[PET-MAD-S 1.6 (machine-learned potential)] GeSiCSn (space group Pmm2), (100) surface, 9.0 Å film: surface energy = 1.04 J m-2
[r2SCAN+SOC] ScPt2In (space group P4/mmm), (110) surface, 7.3 Å film: surface energy = 0.96 J m-2
[PET-OMat-S (machine-learned potential)] monoclinic CuIrS2 (100) (space group P2_1/m, no. 11), 11.8 Å slab: surface energy = 0.58 J m-2
[PET-OMat-S (machine-learned potential)] HfZr5In4 (space group P4/mmm), (110) surface, 6.6 Å film: surface energy = 1.27 J m-2
[r2SCAN] Cs2PdSb2 (space group Cmcm), (010) surface, 7.5 Å film: surface energy = 0.17 J m-2
[PBEsol] cubic SrPtIn (001) (space group P2_13, no. 198), 7.0 Å slab: surface energy = 0.81 J m-2
[MACE-MPA-0 (machine-learned potential)] tetragonal TaRuCo2 (100) (space group I4/mmm, no. 139), 3.7 Å slab: surface energy = 2.44 J m-2
[r2SCAN] orthorhombic Sr2Ni3 (110) (space group Cmce, no. 64), 4.5 Å slab: surface energy = 0.70 J m-2
[BEEF-vdW] orthorhombic Mg8AuAl2 (001) (space group Immm, no. 71), 14.3 Å slab: surface energy = 0.75 J m-2
[vdW-DF-C09] Pd8Sn (space group I4/mmm), (110) surface, 17.6 Å film: surface energy = 2.13 J m-2
[HSE06] tetragonal SrCa2Au (110) (space group P4mm, no. 99), 5.3 Å slab (remark: doubtful: it includes the strain energy of another functional's geometry): surface energy = 0.45 J m-2
[HSE06] trigonal MnIr3Al2 (10-10) (space group P-3m1, no. 164), 3.7 Å slab (remark: doubtful: it includes the strain energy of another functional's geometry): surface energy = 2.87 J m-2
[r2SCAN+rVV10] Mn4RhCo3 (space group I4/mmm), (100) surface, 10.1 Å film: surface energy = 2.60 J m-2
[AM05] NbWAl6 (space group C2/m), (010) surface, 5.8 Å film (remark: doubtful: it includes the strain energy of another functional's geometry): surface energy = 2.16 J m-2
[PET-MAD-S 1.6 (machine-learned potential)] monoclinic Ga4N3As (010) (space group Cm, no. 8), 8.4 Å slab: surface energy = 0.65 J m-2
[HSE06] tetragonal MgAu2Bi (110) (space group P4/mmm, no. 123), 9.7 Å slab (remark: doubtful: it includes the strain energy of another functional's geometry): surface energy = 0.57 J m-2
[PBEsol] monoclinic Y2ScZr3N6 (010) (space group C2/m, no. 12), 4.9 Å slab: surface energy = 2.71 J m-2
[TM] orthorhombic CaCuP2 (001) (space group Cmcm, no. 63), 12.8 Å slab (remark: doubtful: it includes the strain energy of another functional's geometry): surface energy = 0.57 J m-2
[rMS-RPBEl] rhombohedral FeRh4Si2 (10-11) (space group R-3m, no. 166), 3.5 Å slab (remark: doubtful: it includes the strain energy of another functional's geometry): surface energy = 2.10 J m-2
[HSE06] monoclinic Sc2Ni6Si (100) (space group C2/m, no. 12), 8.3 Å slab (remark: doubtful: it includes the strain energy of another functional's geometry): surface energy = 1.99 J m-2
[r2SCAN] trigonal LaPbSbO6 (11-20) (space group P312, no. 149), 8.2 Å slab: surface energy = 1.20 J m-2
[r2SCAN+D3(BJ)] monoclinic ZnBi2F8 (010) (space group C2/m, no. 12), 3.7 Å slab: surface energy = 0.49 J m-2
[PBEsol] trigonal PtCuAl3 (11-20) (space group P3m1, no. 156), 4.2 Å slab: surface energy = 1.42 J m-2
[HSE06] trigonal WAlN2 (11-20) (space group P3m1, no. 156), 7.5 Å slab (remark: doubtful: it includes the strain energy of another functional's geometry): surface energy = 1.64 J m-2
[PET-MAD-S 1.6 (machine-learned potential)] tetragonal SrZn2AlSi (100) (space group I4mm, no. 107), 8.5 Å slab: surface energy = 0.98 J m-2
[HSE06] orthorhombic V3AsN (110) (space group Cmcm, no. 63), 8.8 Å slab (remark: doubtful: it includes the strain energy of another functional's geometry): surface energy = 1.91 J m-2
[SevenNet-0 (machine-learned potential)] tetragonal NaGaO2 (110) (space group I-42d, no. 122), 3.7 Å slab: surface energy = 0.65 J m-2
[SevenNet-0 (machine-learned potential)] FeSi-type PtAl (001), 9.7 Å slab: surface energy = 0.99 J m-2
[HSE06] cubic Y2IrNi (110) (space group Fm-3m, no. 225), 9.5 Å slab (remark: doubtful: it includes the strain energy of another functional's geometry): surface energy = 1.25 J m-2
[rMS-RPBEl] LaOsGe3 (space group I4mm), (100) surface, 8.8 Å film (remark: doubtful: it includes the strain energy of another functional's geometry): surface energy = 1.19 J m-2
[r2SCAN+D3(BJ)] trigonal RbGaPH (11-20) (space group P3m1, no. 156), 7.9 Å slab: surface energy = 0.53 J m-2
[r2SCAN] Ir8Ni3 (space group C2/m), (001) surface, 9.3 Å film: surface energy = 3.50 J m-2